Formula, Symmetry, Case, Functional, Remark, Result
Ag2MgSe4Sn, #121, "As-on-Se substitution, with 25% arsenic", DFT (r2SCAN), -, theoretical gap between filled and empty levels 0.000 eV
(001)-oriented ordered Zr0.6Ti0.4N surface, #139, 11.1 Å thick layer, DFT (r2SCAN), -, surface energy 1.27 J/m2
(11-20)-oriented B2InNb4P surface, #187, 8.2 Å thick layer, hybrid DFT (HSE06), doubtful: it includes the strain energy of another functional's geometry, surface energy 2.87 J/m2
AlNb8, #69, -, DFT (r2SCAN), -, lattice constant a 4.617 Å; lattice constant b 9.823 Å; lattice constant c 14.13 Å
ordered Al0.2In0.8As0.4Sb0.6, #8, -, PET-MAD-S 1.6+D3(BJ) (machine-learned potential), -, volume 30.6 Å³/atom
AgAl3Ga2, #12, -, DFT (r2SCAN), -, shortest distance between two atoms 2.814 Å
ordered W0.5Mo0.5S0.5Te1.5, #156, "Sb-on-S substitution (next to 3 Mo), 1 of 6 replaced", vdW-DF3-opt2, -, substitution energy 1.75 eV
MoReS8W2, #44, "Bi-on-W substitution, 1 of 4 replaced", MACE-MPA-0 (machine-learned potential), doubtful: it includes the strain energy of another functional's geometry, substitution energy 6.16 eV
Ni3RhY4, #25, "Fe-on-Ni substitution (site 1 of 3), 1 of 12 replaced", hybrid DFT (HSE06), doubtful: it includes the strain energy of another functional's geometry, substitution energy 1.42 eV
(101)-oriented Lu2MoO6 surface, #121, 15.4 Å thick layer, HISS, -, ionization energy 8.18 eV
AsCaMgSbSr, #36, -, DFT (PBEsol), -, theoretical smallest direct gap 1.022 eV
TiAu3Zn2, P4/mmm, "(110) surface, 6.5 Å film", DFT (r2SCAN), -, work function 4.51 eV
(110)-oriented CoCuNiTi surface, #99, 6.3 Å thick layer, DFT (r2SCAN), doubtful: it includes the strain energy of another functional's geometry, surface energy 2.11 J/m2
Ag5InSn, C2/c, "Hg substituting for In, 1 in 4", DFT (LDA), -, density of states within about 0.4 eV of the Fermi level 0.266 states/eV per atom
NbPt9Zr2, #123, -, HISS, -, density of states within about 0.4 eV of the Fermi level 0.441 states/eV per atom
Ba3Pb5, #63, "Ag-on-Pb substitution (11-fold site), 1 of 20 replaced", optB86b-vdW, -, density of states within about 0.4 eV of the Fermi level 0.549 states/eV per atom
NbRu2Cu, P4/mmm, "neutral Ru vacancy, 32-atom cell", BEEF-vdW, -, density of states within about 0.4 eV of the Fermi level 0.904 states/eV per atom
Cl6KNa2Y, #146, "O-on-Cl substitution (site 1 of 2), 1 of 18 replaced", r2SCAN+D3(BJ)-ATM, doubtful: it includes the strain energy of another functional's geometry, substitution energy 2.33 eV
InSiTe3, #162, -, hybrid DFT (HSE06), -, theoretical widest gap near the Fermi level 0.969 eV; theoretical gap between filled and empty levels 0.969 eV
(001)-oriented MnMo2V6 surface, #12, 12.6 Å thick layer, hybrid DFT (HSE06), -, density of states within about 0.2 eV of the Fermi level 0.728 states/eV per atom
AgPt12Zn3, #123, "neutral Ag-on-Pt antisite (site 3 of 5), 32-atom supercell, elemental reference states", N12, -, defect formation energy 0.48 eV
(001)-oriented AsSc2 surface, #129, 7.4 Å thick layer, hybrid DFT (HSE06), -, density of states within about 0.2 eV of the Fermi level 0.752 states/eV per atom
Co2Ni4Pt, #44, -, DFT (r2SCAN), without LO-TO splitting, top optical phonon 263 cm-1
Ga3Sr2Zn6, #189, -, MACE-MPA-0 (machine-learned potential), -, energy of formation -0.27 eV/atom
ordered InAs0.375Sb0.625, #8, "S-on-As substitution (site 2 of 3), 1 of 9 replaced", DFT (PBEsol), -, theoretical gap between filled and empty levels 0.000 eV
ZrPtSi, P63mc, "(10-10) surface, 14.6 Å film", MVS, -, work function 4.92 eV
AlCo3Ga2, #123, "neutral O at an interstitial site, cell size N_atoms = 24", BEEF-vdW, -, density of states within about 0.4 eV of the Fermi level 0.571 states/eV per atom
Cu3S4V, #121, "Ti-on-vanadium substitution, 1 of 4 replaced", SevenNet-l3i5+D3(BJ) (machine-learned potential), -, substitution energy -1.33 eV
ScTiCu4In2, P4/mmm, "neutral In vacancy (site 1 of 2), 32-atom cell, from the pure elements", MS-B86bl, doubtful: it includes the strain energy of another functional's geometry, defect formation energy 2.23 eV
(110)-oriented CdHg2Te3 surface, #22, 6.0 Å thick layer, DFT (LDA), doubtful: it includes the strain energy of another functional's geometry, surface energy 0.14 J/m2
(010)-oriented AlZnZr2 surface, #38, 6.7 Å thick layer, DFT (LDA), doubtful: it includes the strain energy of another functional's geometry, surface energy 1.84 J/m2
LiH2N, -, "neutral Li vacancy in a sheet, 48-atom cell", LAK, doubtful: the result may have an error that comes from the set-up or the analysis, largest spin moment on one atom 0.108 μB